Computed values

According to r2SCAN, Ag₆CaF₁₂ (P1, #1) (remark: may be too low, without LO-TO splitting) has a highest phonon frequency ω_max of 493 cm^-1.
According to r2SCAN, AlScO₃ (R-3, #148) has a highest phonon frequency ω_max of 801 cm^-1, an ω_LO,max at Γ of 801 cm^-1, a ⟨ω_ph⟩ of 424 cm^-1, a Debye characteristic temperature from the first moment of the phonon spectrum of 813 K, a widest phononic band gap of 0 cm^-1 and an E_ZPE of 78.8 meV atom⁻¹.
According to r2SCAN, Co2TiGa (Fm-3m) has a highest phonon frequency ω_max of 329 cm^-1, a ⟨ω_ph⟩ of 218 cm^-1, a Debye characteristic temperature from the first moment of the phonon spectrum of 417 K, a widest phononic band gap of 0 cm^-1, an E_ZPE of 40.5 meV atom⁻¹ and a gravimetric heat capacity at constant volume (298 K) of 0.385 J/g·K.
At the r2SCAN level, Zn2SeS (P3m1) shows a highest phonon frequency ω_max of 334 cm^-1, an ω_LO,max at Γ of 334 cm^-1, a ⟨ω_ph⟩ of 182 cm^-1, a Debye characteristic temperature from the first moment of the phonon spectrum of 349 K, a widest phononic band gap of 15 cm^-1 and an E_ZPE of 33.8 meV atom⁻¹.
At the r2SCAN level, ZnMg₂TeO₆ (R3, #146) shows a highest phonon frequency ω_max of 749 cm^-1, an ω_LO,max at Γ of 749 cm^-1, a ⟨ω_ph⟩ of 391 cm^-1, a Debye characteristic temperature from the first moment of the phonon spectrum of 749 K, a widest phononic band gap of 24 cm^-1 and an E_ZPE of 72.7 meV atom⁻¹.
At the r2SCAN level, half-Heusler RuZrSb shows a highest phonon frequency ω_max of 208 cm^-1, a ⟨ω_ph⟩ of 139 cm^-1, a Debye characteristic temperature from the first moment of the phonon spectrum of 266 K, a widest phononic band gap of 0 cm^-1, an E_ZPE of 25.8 meV atom⁻¹ and a gravimetric heat capacity at constant volume (298 K) of 0.229 J/g·K.
At the r²SCAN+rVV10 level, Ba6TeS5 (C2/m) shows a highest phonon frequency ω_max of 251 cm^-1, an ω_LO,max at Γ of 251 cm^-1, a ⟨ω_ph⟩ of 122 cm^-1, a Debye characteristic temperature from the first moment of the phonon spectrum of 235 K, a widest phononic band gap of 0 cm^-1 and an E_ZPE of 22.7 meV atom⁻¹.
At the r²SCAN+U level, V₁₀SrO₁₅ (Cmce, #64) shows a highest phonon frequency ω_max of 672 cm^-1, an ω_LO,max at Γ of 672 cm^-1, a ⟨ω_ph⟩ of 374 cm^-1, a Debye characteristic temperature from the first moment of the phonon spectrum of 718 K, a widest phononic band gap of 0 cm^-1 and an E_ZPE of 69.6 meV atom⁻¹.